compound  symmetry  system  theory  remark  work function φ [eV]
SrNi2P2  I4/mmm  (100) surface, 15.6 Å film  r2SCAN  -  4.01
tetragonal Sc₅CoAg₄  #123  (110) facet, 6.9 Å film  BEEF-vdW  -  3.67
rhombohedral AuIn₂Sn₂Sb  #166  (112̄0) facet, 5.4 Å film  r²SCAN+SOC  -  4.04
rhombohedral Sc₄Ir₂Si  #166  (101̄1) facet, 15.4 Å film  v2-sregTM  -  3.12
MnHgSe2  R-3m  (11-20) surface, 5.0 Å film  HSE06  -  5.38
cubic IrRhAl₂  #225  (110) facet, 6.3 Å film  sX-LDA  -  4.96
cubic LiNbIrAl  #216  (110) facet, 8.6 Å film  HISS  -  3.70
layered LiMoO2  R-3m  (10-10) surface, 4.8 Å film  HSE06  -  3.57
monoclinic Hf₂Se₃  #15  (010) facet, 11.1 Å film  HSE06  -  4.01
tetragonal Zr₃Te  #123  (110) facet, 5.2 Å film  r2SCAN  -  3.69
hexagonal Sc₃Pd₂Zn₃  #189  (101̄0) facet, 17.9 Å film  r2SCAN  -  3.38
pyrite-type PdN₂  -  (001) facet, 7.3 Å film  r2SCAN  doubtful  3.93
monoclinic PrRuSi₂  #11  (010) facet, 4.1 Å film  vdW-DF2  -  3.85
Pd3Se  Cmcm  (100) surface, 7.7 Å film  HSE06  -  4.36
rhombohedral YTi₆Sn₄  #166  (101̄1) facet, 14.5 Å film  HSE06  -  3.77
monoclinic W₄SnS₁₀  #8  2D sheet, 1 layer  rVV10  -  5.58